compound  case  theory  remark  result
180° domain boundary on (21-30) in wurtzite GaN  an IDB* with a kink every 2½ cells, whose step moves those kinks, at +5% biaxial strain across the polar axis  LDA on r2SCAN+rVV10 geometries  not checked against measurements  EDW 286.1 mJ/m²; DW migration barrier (whole wall, one step) 148.8 mJ/m²
clean a-InGaZnO4 slab  Cl atom (bonded to O and Zn of the surface) of reacted Cl2 (split into Cl (on Zn) and Cl (on O and Zn)), coverage 0.86 per nm²  r2SCAN ΔSCF on r2SCAN+rVV10 geometries  not checked against measurements; one small patch, and a learned potential made the glass; other products may be lower  chlorine 2p3/2 binding energy shift excluding final-state relaxation (measured from Cl bonded to one neighbouring Cl in Cl2 vapour) 1.53 eV
the gas-phase dissociation PdO(OH) → Pd(OH) + O  -  B2GP-PLYP-D3(BJ)//ωB97X-D3(BJ)  not checked against measurements  bond dissociation energy D_0 2.54 eV
conversion of one MoCl4(g) with 4 HI(g) to Mo(s), releasing 2 I2(g) and 4 HCl(g)  -  ωB97M-V with measured sublimation enthalpies  this method missed its lab check  heat of reaction at 298 K (ΔH) -0.20 eV
one F atom replacing one O atom in amorphous In-Ga-Zn oxide (In:Ga:Zn atomic ratio 1:3:6)  at an O site originally bonded to Ga at 1.82 Å, Ga at 1.90 Å, Zn at 2.02 Å  DFT-r2SCAN  a learned potential made the glass; not checked against measurements; one site in one model  energy change on filling the oxygen vacancy from ½F2 (charge 0 before and +1 after, Fermi level at the conduction band edge, negative if favourable) -4.53 eV; energy change on filling the oxygen vacancy from ½F2 (charge +2 before and +1 after, Fermi level at the conduction band edge, negative if favourable) -4.69 eV
gas-phase dissociative electron attachment e⁻ + PhCF3 → Ph + CF3⁻  parent molecule: trifluoromethylbenzene  r2SCAN-D4//ωB97X-D3(BJ)  not checked against measurements  minimum energy thermochemically required for the reaction at 0 K 2.85 eV
clean (110) surface of NiAl  C atom (bonded to 3 H and N; one of 3 alike) of intact adsorbed NMe3, coverage 1.08 per nm²  r2SCAN ΔSCF on r2SCAN+rVV10 geometries  not checked against measurements; the hole is probably overscreened in this small cell  core-level C 1s binding-energy shift (relative to C bonded to 3 H and N in gaseous NMe3, after adding the adsorbate-free surface's work function) -0.44 eV; final-state (screening) part of the C 1s shift (relative to C bonded to 3 H and N in gaseous NMe3, after adding the adsorbate-free surface's work function) -2.14 eV
gaseous SiMe2(iBu)⁻  singlet, anion of: isobutyldimethylsilicon  ωB97X-D3(BJ)  -  vibrational zero-point energy 5.279 eV
CH4 surface species on a CoSi2(111) slab with silicon termination  -  rev-vdW-DF2  this method missed its lab check  adsorption energy ΔE_ads (exothermic negative) -0.12 eV
a 6-atom Ta cluster on bare cubic TaN(100), distorted  lowest flat-lying form  DFT-PBEsol  a soft, vacancy-free slab, unlike the real crystal  shortest Ta-Ta bond length in the cluster 2.65 Å; shortest distance to a surface N atom 2.03 Å; total Bader charge of the cluster 1.72 e; net spin magnetisation of the cluster by Hirshfeld partitioning 0.0 μB; E_adh (vs. isolated cluster at its as-adsorbed geometry, positive if bound) 23.94 eV
reaction AsHF2(g) + e⁻ → AsF2⁺(g) + H⁻(g) + e⁻  -  ωB97M-V//ωB97X-D3(BJ)  not checked against measurements  minimum energy thermochemically required for the reaction at 0 K 11.07 eV
an interstitial H2 molecule in amorphous In-Zn oxide (In:Zn = 1:2)  mean over sites beside voids  HSE06 + transition-state theory with r2SCAN prefactors  a learned potential made the glass; not checked against measurements  log10 hop frequency per second over the lowest barrier taking H2 to one H bonded to a metal plus a hydroxyl, charge 0, 100 °C 7.2; log10 hop frequency per second over the lowest barrier taking H2 to one H bonded to a metal plus a hydroxyl, charge 0, 250 °C 8.6; log10 hop frequency per second over the lowest barrier taking H2 to one H bonded to a metal plus a hydroxyl, charge 0, 400 °C 9.3